DFT results

At the r2SCAN level, the (11-20) facet of copper chromium diselenide (CuCrSe2) (space group R3m) (7.3 Å film) shows a largest spin moment on one atom of 3.315 μB. According to HSE03, a neutral Mg vacancy (VMg) (4-fold site) in Mg2AsI (space group P3m1) (under -0.75% of biaxial strain in the (0001) plane (on the ordered crystal's own axes), 36-atom cell) has a largest spin moment on one atom of 0.429 μB. At the r2SCAN level, Na6MnCl8 (space group Fm-3m) shows a largest spin moment on one atom of 4.545 μB. According to vdW-DF-C09, a 2D form of ReAg2Cl6 (space group R-3) (1 layer) has a largest spin moment on one atom of 2.124 μB. At the PBE level, the (0001) surface of Ni2O3 (space group R-3c) (6.6 Å film) shows a largest spin moment on one atom of 1.080 μB, a density of states at the Fermi level of 0.262 states/eV per atom and a spin polarisation near the Fermi level of 54.32 %. According to PBEsol, Ti incorporated on the Y sublattice (TiY) in yttrium niobate (YNbO4) (space group P2/c) (1 in 4) (remark: doubtful: differences from other cells or methods may come from unequal k-meshes, smearings or other settings) has a largest spin moment on one atom of 0.527 μB. At the PBE level, Ta incorporated on the Zr sublattice (TaZr) (site 1 of 2) in HfZr3O8 (space group Amm2) (1 in 6) (remark: doubtful) shows a largest spin moment on one atom of 0.330 μB. At the LDA level, a neutral Al vacancy (VAl) (next to 1 As and 3 P) in Al2PAs (space group R3m) (28-atom cell) shows a largest spin moment on one atom of 0.070 μB. According to r2SCAN, Cr2TaNbO8 (space group C222) has a largest spin moment on one atom of 2.867 μB. At the PBE level, N incorporated on the O sublattice (NO) in rhombohedral sodium niobate (space group R3c) (1 in 18) (remark: doubtful) shows a largest spin moment on one atom of 0.513 μB. According to LDA (VWN), a 2D form of chromium tribromide (CrBr3) (space group R-3) (2 layers) has a largest spin moment on one atom of 2.811 μB. According to HSE06, a sheet of VMoO5 (space group P4/n) (1 layer) has a largest spin moment on one atom of 0.668 μB.